{"formula": "smithite (AgAsS2)", "sg": "C2/c", "xc": "r2SCAN+rVV10", "magnetic moment [Bohr magnetons per atom]": 0.00}
{"formula": "CrNiO4", "sg": "Cmcm, #63", "xc": "r2SCAN meta-GGA", "formation energy per atom [eV per atom]": -1.65}
{"formula": "Ti4Ge2N7", "sg": "R3m, #160", "xc": "r2SCAN meta-GGA", "ρ_calc [g/cm3]": 4.90, "energy above the convex hull of competing phases [meV per atom]": 238, "cohesive energy of the solid [eV per atom]": 5.66, "density of states at the Fermi energy [per eV per atom]": 0.26}
{"formula": "Cu2SiTe3", "sg": "Cc, #9", "case": "temperature: 600, bands: hse06, carriers: electrons, doping: 19", "xc": "r2SCAN's bands fitted to HSE06's (with spin-orbit coupling)", "band-gap energy of the bands employed, from HSE06 with spin-orbit coupling (SOC) [eV]": 0.67}
{"formula": "CuNaO2", "sg": "P21/c, #14", "xc": "r2SCAN+U", "r2SCAN+U BTE 4ph share of heat-carrying phonon scattering at T = 300 K [%]": 7.6}
{"formula": "Ti2O3F2", "sg": "Immm", "xc": "PBE0", "formation energy per atom [eV per atom]": -3.35}
{"formula": "Cr3C2N", "sg": "P-62m", "case": "(30-31) surface, no spin", "xc": "r2SCAN meta-GGA", "γ_surf [J m-2]": 3.82}
{"formula": "GaCo6W", "sg": "Fm-3m, #225", "xc": "r2SCAN meta-GGA", "formation energy per atom [eV per atom]": 0.14}
{"formula": "SnGa2MnN4", "sg": "I-42m, #121", "xc": "HSE06 hybrid DFT", "calculated VBM–CBM gap [eV]": 1.26}
{"formula": "HfBaF6", "sg": "R-3, #148", "xc": "r2SCAN meta-GGA", "ρ_calc [g/cm3]": 6.02, "energy above the convex hull of competing phases [meV per atom]": 29, "cohesive energy of the solid [eV per atom]": 5.87}
{"formula": "NbTaLa2O2N4", "sg": "Pmn21, #31", "xc": "MPB, on r2SCAN with the gap of HSE06", "min. pitch of two adjacent waveguides operating at 633 nm [nm]": 500}
{"formula": "Ta2N", "sg": "P-31m, #162", "lab value": "Ta2N (P63/mmc): Young's modulus = 350 GPa (as-sputtered, less dense than annealed film, on sapphire, nanoindentation)", "xc": "r2SCAN meta-GGA", "shear modulus [GPa]": 162, "E [GPa]": 412}
{"formula": "Mo2ZrO8", "sg": "P-3m1, #164", "xc": "DD-r2SCANH with spin-orbit coupling", "calculated VBM–CBM gap [eV]": 5.88}
{"formula": "CaHfZrN3", "sg": "P3m1", "xc": "DFT (PBEsol)", "V/N [Å³/atom]": 12.4}
{"formula": "AlSrLiF6 (LiSAF)", "xc": "DD-r2SCANH with spin-orbit coupling", "offset of the lowest direct gap above the band gap computed with DD-r²SCANH [eV]": 0.03}
{"formula": "In3Se2S2", "sg": "Imma", "xc": "r2SCAN meta-GGA", "V/N [Å³/atom]": 25.8}